Computed values

Task: estimate the DFT-r2SCAN result for vanadium aluminum carbide MAX phase.
Answer: electronic density of states near the Fermi level (within about 0.4 eV) 0.531 states/eV per atom

Task: estimate the DFT-PBE result for a (111) thin film of molybdenum (approximately 13 Å thick, with In on the outermost Mo sites).
Answer: average nearest-neighbor distance 2.669 Å, vertical height h between the lowest and highest atoms 12.27 Å and substituent–host NN distance in the slab 2.896 Å